Calculated properties

According to r2SCAN meta-GGA, Fe3Rh2Al (P4/mmm) has a net magnetization of 1.60 μ_B/atom.
According to r2SCAN meta-GGA, PbY2S4 (Cmcm) has a net magnetization of 0.00 μ_B/atom.
At the r2SCAN meta-GGA level, Ca11LaPd11ScF72 (P1) shows a net magnetization of 0.00 μ_B/atom.
At the r2SCAN meta-GGA level, Mg8FeGa8Al7O32 (C2) (remark: the magnetic order is undecided) shows a net magnetization of 0.09 μ_B/atom.
At the r2SCAN meta-GGA level, CeBiHf10O24 (P1) shows a net magnetization of 0.00 μ_B/atom.
At the r²SCAN+rVV10 level, Pb4TeBr6 (Imm2) shows a net magnetization of 0.00 μ_B/atom.
According to r²SCAN+rVV10, Sr6As7N (P1) has a net magnetization of 0.00 μ_B/atom.
According to HSE06 hybrid DFT, Sr5O2(AsO4)2 (P21) has a net magnetization of 0.00 μ_B/atom.
According to r2SCAN meta-GGA, BaLa3Al4O12 (Im-3m) (remark: the magnetic order is undecided) has a net magnetization of 0.05 μ_B/atom.
According to r2SCAN meta-GGA, HgTi2OTe2 (P4/mmm) has a net magnetization of 0.00 μ_B/atom.
According to r2SCAN meta-GGA, Au (P4132) has a net magnetization of 0.00 μ_B/atom.
At the r²SCANh level, Ba13CaAcBi7In6O42 (R3) shows a net magnetization of 0.00 μ_B/atom.
At the r2SCAN meta-GGA level, RbHf2TaN4 (P-6m2) shows a net magnetization of 0.00 μ_B/atom.
According to r²SCAN+rVV10, Bi3InS6 (R3m) has a net magnetization of 0.00 μ_B/atom.
At the HSEsol level, MgZnBeTe3 (P1) shows a net magnetization of 0.00 μ_B/atom.
According to r2SCAN meta-GGA, TiTa2O7 (Ima2) has a net magnetization of 0.00 μ_B/atom.
At the r2SCAN meta-GGA level, Ca5Pd2As (I4/mcm) shows a net magnetization of 0.00 μ_B/atom.
At the r2SCAN meta-GGA level, Mo2Se3S (R3m) shows a net magnetization of 0.00 μ_B/atom.
According to r2SCAN meta-GGA, Ga4C3 (R-3m) has a net magnetization of 0.00 μ_B/atom.
At the r²SCAN+U level, Co35BO35N (Pm) shows a net magnetization of 0.00 μ_B/atom.
According to r²SCAN+rVV10, ZrTi4WO13 (C2/m) has a net magnetization of 0.00 μ_B/atom.
According to r2SCAN meta-GGA, CsScGaThTe2 (P3m1) (remark: the magnetic order is undecided) has a net magnetization of 0.00 μ_B/atom.
At the r²SCAN+U level, MgNb7V7AsO32 (P1) (remark: the magnetic order is undecided) shows a net magnetization of 0.10 μ_B/atom.
At the r²SCAN+rVV10 level, dolomite-type CaSn(BO3)2 shows a net magnetization of 0.00 μ_B/atom.
According to r2SCAN meta-GGA, BiTh2O2 (I4/mmm) has a net magnetization of 0.20 μ_B/atom.
At the r²SCAN+rVV10 level, B1 CaSe shows a net magnetization of 0.00 μ_B/atom.
At the r²SCAN+rVV10 level, K2CuVSe4 (Fddd) shows a net magnetization of 0.00 μ_B/atom.
At the r2SCAN meta-GGA level, tetragonal Pt3Al (P4/mbm) shows a net magnetization of 0.00 μ_B/atom.
According to r2SCAN meta-GGA, Sr16Ti16O47S (Fmm2) has a net magnetization of 0.00 μ_B/atom.
According to r2SCAN meta-GGA, LaNb4S8 (P63/mmc) (remark: the magnetic order is undecided) has a net magnetization of 0.04 μ_B/atom.
At the r2SCAN meta-GGA level, ZnBeSe2 (Pmn21) shows a net magnetization of 0.00 μ_B/atom.
According to r2SCAN meta-GGA, TlCuThSeS2 (Cmcm) has a net magnetization of 0.00 μ_B/atom.